Simulation summary

When tetragonal Cs1 P1 Zn1 in P4/nmm, tetragonal is calculated with hybrid DFT (HSE06), the calculated VBM–CBM gap is 0.79 eV.